Calculated properties

[GGA-PBE] InGaAlP3 [Cm], at 2 GPa: volume = 22.0 A^3/atom
[PBE+D3(BJ)] HgZnI4 [No. 115], (001) biaxial strain, ε = -2.4%: volume = 37.0 A^3/atom